DFT results

Compound	Space group	Method	Result
SrLaAuTe2Se	Cmcm	HSE06	theoretical smallest valence-to-conduction band separation at the same k-point 1.50 eV; theoretical SOC-corrected band gap 1.34 eV; theoretical spin-orbit-corrected direct band-gap energy 1.34 eV
Ca2Au3Ga	Cm	r²SCAN	C11 95.3 GPa; C12 71.8 GPa; C13 50.7 GPa; C22 115 GPa; C23 67.9 GPa; C33 89.8 GPa
ScTi intermetallic	Pmmn, No. 59	r²SCAN	maximum integrated spin magnetization within an atomic sphere 0.85 Bohr magnetons
LaMgIn2 intermetallic	Fm-3m, No. 225	r²SCAN	reflectivity (450 nm) 59 %; reflectivity (550 nm) 61 %; reflectivity (633 nm) 65 %; reflectivity (650 nm) 67 %
La2ScAl	P21/m	r²SCAN	ε2 at 0.5 eV excluding the intraband (Drude) term 75; ε2 at 0.75 eV excluding the intraband (Drude) term 51; ε2 at 1 eV excluding the intraband (Drude) term 41; ε2 at 1.25 eV excluding the intraband (Drude) term 34; ε2 at 1.5 eV excluding the intraband (Drude) term 30; ε2 at 2 eV excluding the intraband (Drude) term 22
Ca2Pd3Ga4Al	P-4m2	r²SCAN	Re(ε) at 633 nm -14; ε″(633 nm) 9.0
potassium thallium bromide KTl3Br4	Cmmm, No. 65	r²SCAN+rVV10	atomic volume 35.8 A^3/atom
MnAu6 intermetallic	P4/mmm, No. 123	r²SCAN	Au–Au nearest-neighbor distance 2.82 angstrom; distance between the nearest manganese and gold atoms 2.82 angstrom
RhZn4Ga intermetallic	C2/c, No. 15	r²SCAN	mean atoms-in-molecules (AIM) charge on Rh -0.78 e; mean atoms-in-molecules (AIM) charge on Zn 0.15 e; mean atoms-in-molecules (AIM) charge on Ga 0.18 e
magnesium cobalt germanide MgCoGe	Pnma, No. 62	r²SCAN	principal EFG component Vzz at the Mg site -1.15 ×10²¹ V/m²; asymmetry parameter η of the Mg EFG tensor 0.23; magnitude of the Mg quadrupole coupling constant 5.55 MHz; highest NQR transition frequency for Mg 1.65 MHz; principal EFG component Vzz at the Co site 2.43 ×10²¹ V/m²; asymmetry parameter η of the Co EFG tensor 0.39
silver protactinium selenide Ag7PaSe6	R3, No. 146	r²SCAN	theoretical smallest valence-to-conduction band separation at the same k-point 1.31 eV; theoretical SOC-corrected band gap 1.03 eV
C6H8O6U	P-1, No. 2	r²SCAN with spin–orbit coupling	spin-orbit-induced spin splitting in the valence band 0.00 meV; spin-splitting coefficient αVB 0.00 eV Å; conduction-band spin splitting 0.00 meV; coefficient α of the linear-in-k spin splitting in the conduction band 0.00 eV Å